Simulation summary

We ran DFT (r2SCAN) on a Ta substitutional on Hf (Ta_Hf) in tetragonal HfNi2Si2 (I4/mmm, no. 139) (1/9 substitution) and found that its average DOS within approximately ±0.4 eV of the Fermi level is 0.506 states/eV per atom. When Ni substituting for Co (site 1 of 2) in MgCo3O6 (C2/m) (1 in 9) is calculated with BEEF-vdW, the average DOS within approximately ±0.4 eV of the Fermi level is 0.679 states/eV per atom, the spin polarisation in the vicinity of the Fermi level is -30.45 %, the total spin magnetic moment of the cell is 1.958 Bohr magnetons and the maximum local spin moment is 0.255 Bohr magnetons. We ran DFT (r2SCAN) on a neutral Ga-on-Al antisite defect (Ga_Al) (next to 1 N) in monoclinic Ga3Al3NAs5 (Pm, no. 6) (24-site supercell) and found that its average DOS within approximately ±0.4 eV of the Fermi level is 0.018 states/eV per atom. We ran hybrid DFT (HSE06) on Mo substituting for Hf in Hf2NiAl3 (P63/mmc) (1 in 12) and found that its average DOS within approximately ±0.4 eV of the Fermi level is 0.562 states/eV per atom. When P substituting for C in TaNbCN (P3m1) (1 in 9) is calculated with DFT-PBEsol, the average DOS within approximately ±0.4 eV of the Fermi level is 0.501 states/eV per atom. We ran HISS on ZrGe (Cmcm) and found that its average DOS within approximately ±0.4 eV of the Fermi level is 0.299 states/eV per atom. We ran DFT-PBEsol on Na substituting for K in K2TcF6 (P-3) (1 in 6) (remark: doubtful: the average over energy may be far from the value at the Fermi level itself, and can even change the other way) and found that its average DOS within approximately ±0.4 eV of the Fermi level is 0.919 states/eV per atom. When a Pd substitutional on Cu (Pd_Cu) (site 2 of 2) in orthorhombic La2Cu3Ga (Fmmm, no. 69) (16.7% Pd-doped) is calculated with hybrid DFT (HSE06), the average DOS within approximately ±0.4 eV of the Fermi level is 0.645 states/eV per atom. When a neutral vacancy on the Pd sublattice (V_Pd) in monoclinic PdHF6 (C2/m, no. 12) (32-site supercell) is calculated with optB88-vdW, the average DOS within approximately ±0.4 eV of the Fermi level is 0.844 states/eV per atom. We ran DFT (r2SCAN) on a Zn substitutional on Al (Zn_Al) in orthorhombic Nb4Al3 (Cmmm, no. 65) (1/12 substitution) and found that its average DOS within approximately ±0.4 eV of the Fermi level is 0.728 states/eV per atom. We ran DFT (r2SCAN) on orthorhombic WMo2Ru5 (Fmm2, no. 42) and found that its average DOS within approximately ±0.4 eV of the Fermi level is 0.792 states/eV per atom, its GH is 147.7 GPa, its Young's modulus (Voigt–Reuss–Hill average) is 382.4 GPa, its Poisson's ratio (Hill) is 0.295, its longitudinal wave velocity of the polycrystalline aggregate is 6.303 km/s and its polycrystalline shear wave velocity is 3.400 km/s. We ran hybrid DFT (HSE06) on a neutral Pt-on-Cu antisite defect (Pt_Cu) (site 2 of 3) in rhombohedral Pt3Cu5 (R-3m, no. 166) (32-site supercell) and found that its average DOS within approximately ±0.4 eV of the Fermi level is 0.302 states/eV per atom.